PBE+SOC run on Heusler LiPd2Ge (space group Fm-3m), uniaxial ε_[001] = -3%, ε⊥ = 0 finished: density of electronic states g(E) within roughly 0.2 eV on either side of the Fermi level = 0.427 states/eV per atom, mean Fermi velocity ⟨vF⟩ = 7.294 10⁵ m/s
RPBE run on Ti2CGe MAX phase, [0001] axis strained uniaxially by +1.5% (remark: doubtful) finished: density of electronic states g(E) within roughly 0.2 eV on either side of the Fermi level = 0.430 states/eV per atom